According to LDA, the point defect Hg_{Al} in cubic AlGa3As4 (space group Pm-3m, #221) (1/4 substitution) has a D(E) averaged from about 0.4 eV below to about 0.4 eV above EF of 0.502 states/eV per atom. According to HSE06@PBE, the monoclinic TaNbO5 (010) surface (space group P2_1/m, #11) (thickness t = 5.7 Å) has an electron affinity χ of 2.97 eV. According to GGA-PBEsol, La substituting for Hf (site 2 of 2) in Hf3ZrO8 (space group Amm2) (1 in 6) has a theoretical largest gap near EF of 3.946 eV and a theoretical HOMO-LUMO gap of 0.000 eV. According to GGA-PBEsol, the rhombohedral In5P2AsSb2 (11-20) surface (space group R3m, #160) (thickness t = 4.4 Å) has a surface energy γ of 0.40 J/m^2. Experimentally, the (110) surface of GaSb (F-43m) has an electron affinity of 4.06 eV (single crystal, (110) face, photoelectric threshold minus gap). According to HSE06@PBE, the (110) surface of zinc-blende GaSb (space group F-43m) (8.6 Å film) has an electron affinity χ of 3.72 eV. According to revPBE, the point defect Bi_{S} (site 5 of 5) in trigonal Mo4S5Se3 (space group P3m1, #156) (1/15 substitution) (remark: doubtful) has a total spin magnetic moment of the cell of 0.473 Bohr magnetons and a largest on-site spin moment of 0.066 Bohr magnetons. According to PET-OMAD-S (machine-learned potential), the cubic Rb2PtI6 (111) surface (space group Fm-3m, #225) (thickness t = 6.4 Å) has a surface energy γ of 0.05 J/m^2. According to GGA-PBEsol, the neutral point defect Vac_{C} in trigonal Nb6CN2 (space group P-3m1, #164) (36 atoms per supercell, pure elements as reference) has a defect formation enthalpy ΔHf of 3.01 eV. At the GGA-PBE level, the hexagonal MoP (10-10) surface (space group P6_3/mmc, #194) (thickness t = 11.1 Å) shows a D(E) averaged from about 0.2 eV below to about 0.2 eV above EF of 0.515 states/eV per atom. At the GGA-PBE level, Se substituting for P in B2PN (space group P-4m2) (1 in 8) shows a substitution energy E_sub of 2.75 eV. According to LDA, hexagonal Ti2AlN (space group P6_3/mmc, #194) has a D(E) averaged from about 0.4 eV below to about 0.4 eV above EF of 0.453 states/eV per atom. According to LDA, the delta2-MoN (10-10) surface (thickness t = 10.0 Å) has a surface energy γ of 1.81 J/m^2.